First-principles data

| formula | space group | method | result |
|---|---|---|---|
| SrPtP2 | P2/m | PET-OMAD-S (machine-learned potential) | arithmetic mean of the Voigt and Reuss shear moduli 35.56 GPa; Young's modulus E in the Hill approximation 92.31 GPa; Poisson's ratio (Voigt–Reuss–Hill average) 0.298; aggregate compressional wave velocity VP 4.299 km/s; transverse sound velocity vt of the polycrystalline aggregate 2.306 km/s; Debye temperature ΘD from the average sound velocity 276.2 K |
| Hf3TaIn8 | I4/mmm | MACE-MPA-0 (machine-learned potential) | arithmetic mean of the Voigt and Reuss shear moduli 27.13 GPa; Young's modulus E in the Hill approximation 73.41 GPa; highest Γ-point phonon frequency of the simulation cell 163.6 1/cm; energy relative to the composition-weighted average of HfIn₂ and TaIn₂ in their P4/mmm forms 4.756 meV/atom; Poisson's ratio (Voigt–Reuss–Hill average) 0.353; aggregate compressional wave velocity VP 3.483 km/s |
| Rb₂TlI₃ | Immm, no. 71 | LDA | arithmetic mean of the Voigt and Reuss shear moduli 6.67 GPa; Young's modulus E in the Hill approximation 17.71 GPa; Poisson's ratio (Voigt–Reuss–Hill average) 0.327; aggregate compressional wave velocity VP 2.298 km/s; transverse sound velocity vt of the polycrystalline aggregate 1.165 km/s |
| MgZrRuCu | P4mm, no. 99 | PET-OMat-S (machine-learned potential) | arithmetic mean of the Voigt and Reuss shear moduli 46.09 GPa; Young's modulus E in the Hill approximation 120.3 GPa; elastic stiffness coefficient c11 169.2 GPa; elastic stiffness coefficient c12 81.17 GPa; elastic stiffness coefficient c13 77.52 GPa; elastic stiffness coefficient c33 126.4 GPa |
| half-Heusler ScPtSn | - | PET-OMAD-S (machine-learned potential) | arithmetic mean of the Voigt and Reuss shear moduli 19.99 GPa; Young's modulus E in the Hill approximation 56.59 GPa; elastic stiffness coefficient c11 146.6 GPa; elastic stiffness coefficient c12 93.80 GPa; elastic stiffness coefficient c44 16.58 GPa; Poisson's ratio (Voigt–Reuss–Hill average) 0.415 |
| Hg₄SSe₂Te | Pmm2, no. 25 | Stillinger-Weber (force field) | arithmetic mean of the Voigt and Reuss shear moduli 17.50 GPa; Young's modulus E in the Hill approximation 47.14 GPa; Poisson's ratio (Voigt–Reuss–Hill average) 0.347; aggregate compressional wave velocity VP 3.030 km/s; transverse sound velocity vt of the polycrystalline aggregate 1.468 km/s; Debye temperature ΘD from the average sound velocity 160.6 K |
| Ta₄Nb₄NiPd₃ | I4mm, no. 107 | MACE-MPA-0 (machine-learned potential) | arithmetic mean of the Voigt and Reuss shear moduli 67.69 GPa; Young's modulus E in the Hill approximation 182.0 GPa; highest Γ-point phonon frequency of the simulation cell 215.2 1/cm; energy relative to the composition-weighted average of TaNbPd and TaNbNi in their P4/nmm forms 18.07 meV/atom; Poisson's ratio (Voigt–Reuss–Hill average) 0.345; aggregate compressional wave velocity VP 4.840 km/s |
| Tl4H4Te3Se | P1 | SevenNet-l3i5+D3(BJ) (machine-learned potential) | arithmetic mean of the Voigt and Reuss shear moduli 4.68 GPa; Young's modulus E in the Hill approximation 12.94 GPa; highest Γ-point phonon frequency of the simulation cell 4019 1/cm; Poisson's ratio (Voigt–Reuss–Hill average) 0.382; aggregate compressional wave velocity VP 1.964 km/s; transverse sound velocity vt of the polycrystalline aggregate 0.857 km/s |
| Ba₄AsI₅ | C2/m, no. 12 | PET-OMat-S (machine-learned potential) | arithmetic mean of the Voigt and Reuss shear moduli 5.86 GPa; Young's modulus E in the Hill approximation 14.81 GPa; Poisson's ratio (Voigt–Reuss–Hill average) 0.263; aggregate compressional wave velocity VP 2.111 km/s; transverse sound velocity vt of the polycrystalline aggregate 1.198 km/s; Debye temperature ΘD from the average sound velocity 106.8 K |
| HfTiFe₁₀ | C2/m, no. 12 | PET-OMat-S (machine-learned potential) | arithmetic mean of the Voigt and Reuss shear moduli 64.56 GPa; Young's modulus E in the Hill approximation 170.9 GPa; highest Γ-point phonon frequency of the simulation cell 293.6 1/cm; energy relative to the composition-weighted average of TiFe₅ and HfFe₅ in their Cmmm forms 6.099 meV/atom; Poisson's ratio (Voigt–Reuss–Hill average) 0.324; aggregate compressional wave velocity VP 5.316 km/s |
| W₃Cu₂Al₃ | P3m1, no. 156 | PET-OMat-S (machine-learned potential) | arithmetic mean of the Voigt and Reuss shear moduli 45.30 GPa; Young's modulus E in the Hill approximation 123.2 GPa; elastic stiffness coefficient c11 223.8 GPa; elastic stiffness coefficient c12 164.4 GPa; elastic stiffness coefficient c13 61.60 GPa; elastic stiffness coefficient c33 290.3 GPa |
| V₂Pd | Fd3̄m, no. 227 | MEAM (force field) | arithmetic mean of the Voigt and Reuss shear moduli 92.38 GPa; Young's modulus E in the Hill approximation 237.9 GPa; Poisson's ratio (Voigt–Reuss–Hill average) 0.287; aggregate compressional wave velocity VP 6.117 km/s; transverse sound velocity vt of the polycrystalline aggregate 3.341 km/s; Debye temperature ΘD from the average sound velocity 461.0 K |
| HfTaTi₂N₄ | Pmmm, no. 47 | PET-MAD-S 1.6 (machine-learned potential) | arithmetic mean of the Voigt and Reuss shear moduli 123.5 GPa; Young's modulus E in the Hill approximation 318.5 GPa; Poisson's ratio (Voigt–Reuss–Hill average) 0.289; aggregate compressional wave velocity VP 6.395 km/s; transverse sound velocity vt of the polycrystalline aggregate 3.482 km/s; Debye temperature ΘD from the average sound velocity 529.5 K |
| W₄C₂SiGe | P6̄m2, no. 187 | PET-OMat-S (machine-learned potential) | arithmetic mean of the Voigt and Reuss shear moduli 75.99 GPa; Young's modulus E in the Hill approximation 205.4 GPa; elastic stiffness coefficient c11 304.0 GPa; elastic stiffness coefficient c12 148.3 GPa; elastic stiffness coefficient c13 220.9 GPa; elastic stiffness coefficient c33 332.7 GPa |
| InAsS | P2₁/m, no. 11 | PBEsol | arithmetic mean of the Voigt and Reuss shear moduli 31.90 GPa; Young's modulus E in the Hill approximation 81.58 GPa; Poisson's ratio (Voigt–Reuss–Hill average) 0.279; aggregate compressional wave velocity VP 4.249 km/s; transverse sound velocity vt of the polycrystalline aggregate 2.354 km/s; Debye temperature ΘD from the average sound velocity 281.6 K |
| SrSc2HfO6 | P-3m1 | PBEsol | arithmetic mean of the Voigt and Reuss shear moduli 51.14 GPa; Young's modulus E in the Hill approximation 137.9 GPa; elastic stiffness coefficient c11 210.4 GPa; elastic stiffness coefficient c12 109.6 GPa; elastic stiffness coefficient c13 118.4 GPa |